the transition state of neutral hydrolysis of the W-O bond in WO$_{2}$(OH)-OWO$_{2}$OH (WO$_{3}$ cluster) in aqueous solution (4 further explicit waters, in pure water, hydrolysis; at this point: W-O breaks) was studied in ωB97M-V/SMD//B3LYP-D4, where its Wiberg bond order between the central W and the leaving O equals 0.03, its intrinsic atomic orbital partial charge on the central tungsten atom equals 2.09 e and its leaving O atom charge (IAO) equals -0.72 e.